compound & symmetry & case & functional & remark & result \\
\hline
ordered HfTa$_{2.5}$Nb$_{0.5}$C$_4$ & R3m & - & MS-B86bl & doubtful: it includes the strain energy of another functional's geometry & formation energy -0.7 eV atom⁻¹ \\
gamma-TeO2 & P212121 & (100) surface, 4.3 Å film & HISS & - & VBM depth below vacuum 7.3 eV \\
trigonal BaSi$_2$ & P$\bar{3}$m1 & - & WC & - & electronic density of states near the Fermi level (within about 0.4 eV) 0.324 states/eV per atom \\
ordered Mg$_{0.5}$Zn$_{0.5}$S$_{0.5}$Se$_{0.5}$ & Pm & I-on-Se substitution (site 4 of 4), 1 in every 8 substituted & r2SCAN & - & cell spin magnetic moment 0.937 μB; highest spin moment of any atom 0.159 μB \\
intermetallic CaSc$_2$Pt$_3$ (110) & P4/mmm & d$_{slab}$ = 9.2 Å & r2SCAN & - & workfunction 3.4 eV \\
IrRh3 & - & (111) film, about 11 Å thick, with Co for the outermost Ir & PBEsol & - & electronic density of states near the Fermi level (within about 0.2 eV) 1.522 states/eV per atom; spin polarization near E$_F$ -10.71 %; highest spin moment of any atom 1.986 μB \\
Ba$_2$MgB$_2$S$_6$ (100) & C2/m & d$_{slab}$ = 14.9 Å & LDA & doubtful: it includes the strain energy of another functional's geometry & surface formation energy 0.6 J/m² \\
IrZn2Ge & - & (0001) film, about 8 Å thick (on the ordered crystal's own axes), with Cu for the outermost Zn & TASK & - & workfunction 4.1 eV \\
cesium gold hydride (Cs$_2$AuH$_5$) & I4mm & (100) face, d$_{slab}$ = 12.4 Å & WC & doubtful: it includes the strain energy of another functional's geometry & surface formation energy 0.1 J/m² \\
TiCoNiGa & F-43m & W substituting for Ti, 1 in 8 & PBEsol+DMFT & - & maximum dynamically screened moment of a d shell in the paramagnetic state 0.494 μB; maximum short-time (τ = 0) d-shell moment 1.588 μB \\
ordered CdS$_{0.2}$Te$_{0.8}$ & I$\bar{4}$m2 & neutral Te vacancy (site 2 of 2), relative to the pure elements, supercell of 30 atoms & PBEsol & - & defect formation enthalpy ΔH$_f$ 2.5 eV \\
rock-salt ScSe (110) & - & d$_{slab}$ = 21.0 Å & HISS & - & workfunction 3.0 eV \\
InGaNAs & P3m1 & - & SevenNet-0 (machine-learned potential) & - & G$_{VRH}$ 23.48 GPa; aggregate Young's modulus Y (VRH) 62.89 GPa; elastic tensor component C$_{11}$ 100.8 GPa; elastic tensor component C$_{12}$ 52.29 GPa; elastic tensor component C$_{13}$ 44.34 GPa; elastic tensor component C$_{33}$ 102.3 GPa \\
Au2Ga2Sb & P63/mmc & - & HISS & - & electronic density of states near the Fermi level (within about 0.4 eV) 0.305 states/eV per atom \\
AuSnSbTe$_3$ (010) & P2$_1$/m & d$_{slab}$ = 6.4 Å & HSE06 & - & calculated direct band gap 0.964 eV \\
intermetallic Ru$_3$Co$_2$Ni (11$\bar{2}$0) & P3m1 & d$_{slab}$ = 6.6 Å & MACE-MPA-0 (machine-learned potential) & - & surface formation energy 2.6 J/m² \\
rock-salt KCl & Fm$\bar{3}$m & neutral K vacancy, 32-atom host supercell & r2SCAN & - & cell spin magnetic moment 0.999 μB; highest spin moment of any atom 0.094 μB \\
intermetallic RuCo$_2$PtAl$_4$ & P4/mmm & - & PET-OMat-S (machine-learned potential) & - & average volume per atom 13 Å3/atom \\
tin lead cadmium sulfide (Sn$_2$PbCd$_2$S$_5$) & C2/m & - & MS-PBEl & - & m$_e$* 0.28 m_e \\
Ca2LaCu4Ga2 & C2/m & - & HSE06 & doubtful: it includes the strain energy of another functional's geometry & formation energy -0.3 eV atom⁻¹ \\
titanium tungsten nickel silicide (TiWNi$_2$Si$_2$) & P2$_1$/m & (010) face, d$_{slab}$ = 3.6 Å & LDA & doubtful: it includes the strain energy of another functional's geometry & surface formation energy 2.7 J/m² \\
intermetallic Ba$_2$Au$_3$AgGa$_4$ & C222 & Cs-on-Ba substitution, 1 in every 6 substituted & PET-OMat-S (machine-learned potential) & - & energy of substitution 1.9 eV \\
ordered ZrIrCuAl$_{0.5}$Ga$_{0.5}$ & P$\bar{4}$m2 & - & OFR2 & doubtful: it includes the strain energy of another functional's geometry & formation energy referenced to the F$\bar{4}$3m phases of ZrIrCuAl and ZrIrCuGa -1.080 meV/atom \\
LaPdAgSn2 & P4/nmm & (100) surface, 4.6 Å film & HSE06 & - & calculated VBM–CBM gap 0.0 eV \\
V$_4$N$_2$PAs (11$\bar{2}$0) & P$\bar{6}$m2 & d$_{slab}$ = 6.0 Å & HSEsol & - & workfunction 4.7 eV \\
intermetallic Sc$_4$IrCoNi$_2$ (11$\bar{2}$0) & R$\bar{3}$m & d$_{slab}$ = 4.4 Å & GAM & doubtful: it includes the strain energy of another functional's geometry & surface formation energy 1.6 J/m² \\
GeSiC & I$\bar{4}$m2 & - & PET-OMat-S (machine-learned potential) & - & formation energy 0.3 eV atom⁻¹ \\
NbRh2Zn & I4/mmm & (100) surface, 8.1 Å film & MVS & - & workfunction 4.4 eV \\
ordered Sn$_{0.5}$Si$_{0.3}$Ge$_{0.2}$ & Cm & - & HSE06 & doubtful: it includes the strain energy of another functional's geometry & formation energy referenced to the Cm phases of SnGe and SnSi 7.871 meV/atom \\
mazorite (Ba$_3$P$_2$O$_8$) & - & Sc-on-Ba substitution (6-fold site), 16.7% Sc-doped & r2SCAN & doubtful: the cells may differ in a second way, such as a distortion that only some of them made, so their differences needn't come from the stated change & calculated maximum gap around the Fermi energy 4.609 eV; calculated HOMO-LUMO gap 1.198 eV \\
KC$_2$N$_2$Br & C2/m & - & r2SCAN & - & G$_{VRH}$ 4.19 GPa; aggregate Young's modulus Y (VRH) 11.34 GPa; ν$_{VRH}$ 0.353; speed of sound (longitudinal, polycrystalline) 3.021 km s⁻¹; isotropic aggregate V$_S$ 1.439 km s⁻¹; elastic Debye temperature θ$_D$ 168.5 K \\
intermetallic LaFeAl$_{11}$ & P$\bar{1}$ & neutral Al vacancy (next to 8 Al and 2 Fe), relative to the pure elements, supercell of 26 atoms & HSE06 & doubtful: it includes the strain energy of another functional's geometry & defect formation enthalpy ΔH$_f$ 0.6 eV \\